Simulation summary

Calculations on trigonal SrZn2F6 [P-31m] with BEEF-vdW yield an elastic tensor component C44 of 33.41 GPa, a Hill-averaged Poisson ratio of 0.328, a polycrystalline P-wave velocity of 4.935 km/s, a transverse acoustic velocity vT in polycrystalline form of 2.499 km/s and a θD^el of 337.2 K.
With PET-OMat-S (machine-learned potential), we obtain for tetragonal Fe2PtPdNi2 [P4/mmm] an elastic tensor component C44 of 102.5 GPa, a Hill-averaged Poisson ratio of 0.294, a polycrystalline P-wave velocity of 4.769 km/s, a transverse acoustic velocity vT in polycrystalline form of 2.576 km/s and a θD^el of 365.6 K.
Calculations on tetragonal Co2Pt3 [I4/mmm] with MEAM (force field) yield an elastic tensor component C44 of 116.1 GPa, a Hill-averaged Poisson ratio of 0.348, a polycrystalline P-wave velocity of 4.526 km/s, a transverse acoustic velocity vT in polycrystalline form of 2.184 km/s and a θD^el of 304.5 K.
With SevenNet-l3i5 (machine-learned potential), we obtain for rhombohedral YCo2Zn [R3m] an elastic tensor component C44 of 26.58 GPa, a Hill-averaged Poisson ratio of 0.364, a polycrystalline P-wave velocity of 4.749 km/s, a transverse acoustic velocity vT in polycrystalline form of 2.197 km/s and a θD^el of 287.2 K.
Calculations on Ta2W3Mo2 [R-3m] with EAM (force field) yield an elastic tensor component C44 of 112.5 GPa, a Hill-averaged Poisson ratio of 0.303, a polycrystalline P-wave velocity of 5.070 km/s, a transverse acoustic velocity vT in polycrystalline form of 2.697 km/s and a θD^el of 353.5 K.
Calculations on Ca2HFBr2 [P-4m2] with r2SCAN+D3(BJ) yield an elastic tensor component C44 of 22.11 GPa, a Hill-averaged Poisson ratio of 0.210, a polycrystalline P-wave velocity of 4.013 km/s, a transverse acoustic velocity vT in polycrystalline form of 2.430 km/s and a θD^el of 296.7 K.
With SOGGA, we obtain for tetragonal Hf2SiGeO8 [I-4m2] an elastic tensor component C44 of 98.45 GPa, a Hill-averaged Poisson ratio of 0.308, a polycrystalline P-wave velocity of 7.017 km/s, a transverse acoustic velocity vT in polycrystalline form of 3.699 km/s and a θD^el of 552.8 K.
With MACE-MPA-0 (machine-learned potential), we obtain for rhombohedral Mn3Fe4 [R3m] (remark: not the ground state) an elastic tensor component C44 of 62.04 GPa, a Hill-averaged Poisson ratio of 0.272, a polycrystalline P-wave velocity of 5.300 km/s, a transverse acoustic velocity vT in polycrystalline form of 2.966 km/s and a θD^el of 445.0 K.
With PET-OMat-S (machine-learned potential), we obtain for rhombohedral NiCu8Ga6 [R-3] an elastic tensor component C44 of 31.09 GPa, a Hill-averaged Poisson ratio of 0.386, a polycrystalline P-wave velocity of 4.116 km/s, a transverse acoustic velocity vT in polycrystalline form of 1.772 km/s and a θD^el of 246.8 K.
Calculations on cubic ScIrCoIn [F-43m] with PBEsol yield an elastic tensor component C44 of 98.49 GPa, a Hill-averaged Poisson ratio of 0.308, a polycrystalline P-wave velocity of 4.962 km/s, a transverse acoustic velocity vT in polycrystalline form of 2.613 km/s and a θD^el of 349.3 K.
Calculations on rhombohedral CsBiSSe [R3m] with PBEsol yield an elastic tensor component C44 of 24.29 GPa, a Hill-averaged Poisson ratio of 0.268, a polycrystalline P-wave velocity of 3.296 km/s, a transverse acoustic velocity vT in polycrystalline form of 1.854 km/s and a θD^el of 194.9 K.
With MEAM (force field), we obtain for hexagonal Co4Ni3 [P6_3/m] an elastic tensor component C44 of 80.87 GPa, a Hill-averaged Poisson ratio of 0.310, a polycrystalline P-wave velocity of 6.037 km/s, a transverse acoustic velocity vT in polycrystalline form of 3.168 km/s and a θD^el of 474.2 K.